At the HSE06 level, Sr2NbN3 (C2/c) (+1% biaxial strain in the (001) plane) shows a longest center-to-vertex distance in the Sr coordination polyhedron of 2.829 angstrom and an out-of-plane strain ε⊥ for the (001) orientation of -0.608 %. At the HSE06 level, BaSr3O8 (Fmmm) (-3% uniaxial strain along [001]) shows a longest center-to-vertex distance in the Sr coordination polyhedron of 2.635 angstrom and an avg. transverse strain εT of 0.738 %. At the r2SCAN level, Sr₂RuCuZn₆ (C2/m) ((001) biaxial strain, ε = +2%) shows a longest center-to-vertex distance in the Sr coordination polyhedron of 4.303 angstrom and an out-of-plane strain ε⊥ for the (001) orientation of -2.380 %. According to r2SCAN, BaSrCuP2 (Cmc21) (+2% biaxial strain in the (001) plane) has a longest center-to-vertex distance in the Sr coordination polyhedron of 3.436 angstrom and an out-of-plane strain ε⊥ for the (001) orientation of -2.526 %. At the HSE06 level, BaSr₃O₃ (Imm2) ((001) biaxial strain, ε = +1%) shows a longest center-to-vertex distance in the Sr coordination polyhedron of 2.472 angstrom. At the r2SCAN level, SrCaNb2O6 (Pmn21) (+1.5% uniaxial strain along [010]) shows a longest center-to-vertex distance in the Sr coordination polyhedron of 2.773 angstrom and an avg. transverse strain εT of -0.486 %. At the r2SCAN level, SrHgGeSe4 (Ama2) (at 2 GPa) shows a longest center-to-vertex distance in the Sr coordination polyhedron of 3.268 angstrom and a (V − V0)/V0 of -5.270 %. According to r2SCAN, Sr₂MnO₃ (C2/c) ((001) biaxial strain, ε = -2%) (remark: not the ground state) has a longest center-to-vertex distance in the Sr coordination polyhedron of 2.836 angstrom and an out-of-plane strain ε⊥ for the (001) orientation of 1.864 %. At the r2SCAN level, Sr2Cu3O5 (Cmmm) (-1% biaxial strain in the (010) plane) shows a longest center-to-vertex distance in the Sr coordination polyhedron of 2.632 angstrom and an out-of-plane strain ε⊥ for the (010) orientation of 0.776 %. At the r2SCAN level, Sr₂Ta₂O₇ (Cmc2₁) shows a longest center-to-vertex distance in the Sr coordination polyhedron of 2.892 angstrom. At the r2SCAN level, SrCa₂Cr₃Ni₃P₆ (F222) (under 6 GPa) shows a longest center-to-vertex distance in the Sr coordination polyhedron of 3.251 angstrom and a (V − V0)/V0 of -7.695 %. At the r2SCAN level, Sr₃Al₂Ge₂ (Immm) ((100) biaxial strain, ε = -1.5%) shows a longest center-to-vertex distance in the Sr coordination polyhedron of 3.582 angstrom and an out-of-plane strain ε⊥ for the (100) orientation of 0.515 %. At the HSE06 level, Sr₂Bi₂O₂Se₃ (C2/m) ((001) biaxial strain, ε = +1.5%) shows a longest center-to-vertex distance in the Sr coordination polyhedron of 2.487 angstrom and an out-of-plane strain ε⊥ for the (001) orientation of -0.884 %. According to r2SCAN, Sr₂CuO₃ (Immm) ((100) biaxial strain, ε = +3%) has a longest center-to-vertex distance in the Sr coordination polyhedron of 2.664 angstrom and an out-of-plane strain ε⊥ for the (100) orientation of -1.675 %. According to r2SCAN, SrHg₂InBi (C2/m) ((010) biaxial strain, ε = -1%) has a longest center-to-vertex distance in the Sr coordination polyhedron of 4.030 angstrom and an out-of-plane strain ε⊥ for the (010) orientation of 1.074 %. At the HSE06 level, Lu₂Cu₂SrPbS₆ (Amm2) (-1.5% [100] uniaxial strain) shows a longest center-to-vertex distance in the Sr coordination polyhedron of 3.085 angstrom and an avg. transverse strain εT of 0.326 %. At the HSE06 level, Sr₂HfPtO₆ (C2/m) (under 5 GPa) shows a longest center-to-vertex distance in the Sr coordination polyhedron of 3.153 angstrom and a (V − V0)/V0 of -2.512 %. At the r2SCAN level, BaSrNi₂Zn₂Ge₄ (C222) shows a longest center-to-vertex distance in the Sr coordination polyhedron of 3.390 angstrom. At the r2SCAN level, Sr₂ZrBiO₆ (P2₁/c) (-0.75% [010] uniaxial strain) shows a longest center-to-vertex distance in the Sr coordination polyhedron of 2.970 angstrom and an avg. transverse strain εT of 0.227 %. At the r2SCAN level, SrCaIrGaO₆ (Cm) (+2% [001] uniaxial strain) shows a longest center-to-vertex distance in the Sr coordination polyhedron of 2.576 angstrom and an avg. transverse strain εT of -0.659 %. At the PBEsol level, SrPdFeAs₂ (F222) shows a longest center-to-vertex distance in the Sr coordination polyhedron of 3.480 angstrom. According to HSE06, Sr2GeO2Te2 (C2/m) (at 6 GPa) has a longest center-to-vertex distance in the Sr coordination polyhedron of 2.515 angstrom and a (V − V0)/V0 of -9.541 %. According to r2SCAN, SrNiPb₂ (Cmcm) has a longest center-to-vertex distance in the Sr coordination polyhedron of 3.852 angstrom. At the r2SCAN level, SrMoW₅S₈ (P1) (under 10 GPa) shows a longest center-to-vertex distance in the Sr coordination polyhedron of 2.968 angstrom and a (V − V0)/V0 of -10.82 %. According to HSE06, SrAg₂SnS₃Se (P1) (-0.75% [010] uniaxial strain) has a longest center-to-vertex distance in the Sr coordination polyhedron of 3.440 angstrom and an avg. transverse strain εT of 0.246 %. According to HSE06, SrAg₂SnS₄ (I222) (-2.4% [010] uniaxial strain) has a longest center-to-vertex distance in the Sr coordination polyhedron of 3.291 angstrom.